Simulation summary

We ran HSE on SrCdGeO4 (I-4) and found that its theoretical direct band gap is 4.10 eV, its density is 5.12 g/cm3 and its formation energy ΔE_cp relative to the most competing phases is 108 meV/atom.